Calculated properties

formula	space group	system	theory	result	lab value
TiLi3KSe4	R3m	-	r2SCAN+rVV10	theoretical density 2.94 g/cc; cohesive energy of the solid 3.79 eV atom⁻¹	-
TlLi6Sb	R-3m	-	phonons alone in PBEsol, at 300 K	electron MFP at 300 K 7.2 nm	-
monoclinic NbAlO4	C2/m	-	r2SCAN+rVV10	net magnetic moment μ 0.00 μB per atom	-
1T-TiTe2	P-3m1	-	r2SCAN+D4	resistivity–mean free path product along the least favorable axis 72.7 10⁻¹⁶ Ω m²; in-plane averaged ωp 2.96 eV	-
NbCs2SbO6	P21/m	-	r2SCAN	computed energy gap 3.43 eV	-
PaSb	Fm-3m	-	PBEsol	E_f -0.40 eV atom⁻¹	-
AcBiTe	P4/nmm	-	rev-vdW-DF2	net magnetic moment μ 0.00 μB per atom	-
WB2Se3S	P3m1	carriers: holes	PBEsol, with HSE06's band energies	acoustic-phonon share of the inverse hole mobility 1/μh (nearest 5%) 25 %; valence-band DOS mass m*_DOS based on HSE06 band energies 0.94 m_e	-
BeCl2	P-4m2	-	r2SCAN+rVV10	theoretical density 2.28 g/cc; cohesive energy of the solid 3.85 eV atom⁻¹	BeCl2 (phase not stated): cohesive energy 1058.1 kJ/mol (298 K, enthalpy of atomisation at 298.15 K); BeCl2 (α' (metastable, orthorhombic body-centred, SiS2 type), Ibam): density 1.899 g/cm³
Ta3Ba2CsO10	P4/mmm	-	HSE06	average volume per atom 15.7 A^3/atom	-
ZnP5S3	P-1	-	HSE06	computed energy gap 1.64 eV	-
NdCdOBr3	R-3m	temperature: 300	r2SCAN+rVV10	average LTC at 300 K excluding isotope scattering, from r2SCAN Boltzmann transport calculations 3.65 W/m-K; r2SCAN BTE 4ph share of heat-carrying phonon scattering at T = 300 K 10 %; thermal-conductivity-weighted median phonon mean free path at 300 K from r2SCAN BTE calculations 31.6 nm	-
Th3IrZn3Ga2	P-62m	-	r2SCAN	average volume per atom 21.4 A^3/atom	-
Li3SbTe3	R3m	-	HSE06	net magnetic moment μ 0.00 μB per atom	-
AuCaSb	F-43m	temperature: 300, doping: 20	r2SCAN	computed signed energy gap Eg including SOC (negative for overlapping bands) -0.03 eV	-
βII-ZnLi2SiO4	-	-	r2SCAN	E_f -2.50 eV atom⁻¹	-
NbPtSn	F-43m	-	PBE	average volume per atom 20.9 A^3/atom	-
AlTiB4	Immm	-	r2SCAN	theoretical density 3.85 g/cc; decomposition energy (negative if stable) 57 meV/atom; cohesive energy of the solid 6.03 eV atom⁻¹; Fermi-level density of states 0.20 per eV per atom	-
LiSiBO4	I-4	temperature: 300	PET-MAD, anharmonic (SCPH), static frequency at 300 K, on a structure that the potential relaxed and DFT didn't	static SCPH frequency of the lowest zone-center optical mode at 300 K using an MLIP 253 cm-1	-
ZrGeSb	P4/nmm	-	r2SCAN, for the best-conducting or the mean polarisation	lowest plasmon energy (best-conducting or mean polarization) 17.44 eV	-
GaNaSi	P4/nmm	-	r2SCAN	E_f -0.07 eV atom⁻¹	-
YSbO3	P21/c	-	HSE06	computed Eg^dir 3.12 eV	-
Hf2CaN3	P-3m1	-	r2SCAN+rVV10	computed energy gap 0.00 eV	-
HfPtSe2S2	R-3m	-	r2SCAN+D4	maximum over directions of the lattice thermal conductivity (LTC) at 300 K using r²SCAN with a dispersion correction 38.6 W/m-K; r2SCAN BTE 4ph share of heat-carrying phonon scattering at T = 300 K 8 %	-
CuSi2P3	Imm2	-	HSE06+D3	average volume per atom 17.3 A^3/atom	-
NiPS4	P42/mcm	-	r2SCAN	theoretical density 2.13 g/cc; decomposition energy (negative if stable) 94 meV/atom; cohesive energy of the solid 3.56 eV atom⁻¹	-
Co3CuO4	C2/m	-	r2SCAN+U	magnetization 0.30 T; magnetic energy difference ΔE = E_other − EFM (lowest-energy other order) -30 meV per magnetic atom	-
Pd4Na3P	P4/mmm	-	r2SCAN	E_f -0.18 eV atom⁻¹	-
Ti3N2H2	R-3m	-	r2SCAN	average volume per atom 8.4 A^3/atom	-
AlNaF4	P21/c	-	r2SCAN	net magnetic moment μ 0.00 μB per atom	-
ZrNBr	Pmmn	-	r2SCAN+rVV10	electron band mass 0.53 m_e	-
TaLuN2	P63/mmc	-	r2SCAN	average volume per atom 11.6 A^3/atom	-